Simulation summary

DFT (r2SCAN) gives Ca3Hf5N8 (R-3m) a magnetic moment of 0.00 μB/atom.
optB86b-vdW predicts that tetragonal intermetallic PdPb$_{3}$Bi$_{2}$ (I4/mcm, #140) has a magnetic moment of 0.00 μB/atom.